Calculated properties

compound	symmetry	functional	ε1 at 633 nm	imaginary relative permittivity (2nk) at 633 nm
hexagonal GaZn5	P-62m	r²SCAN	-19	59
orthorhombic IrSrGe2	Cmcm	r²SCAN	-0.07	11
tetragonal Pd5Ca2Ge2	P4/mmm	r²SCAN	-8.4	18
rhombohedral YLaAsTe	R3m	r2SCAN+rVV10	6.8	2.0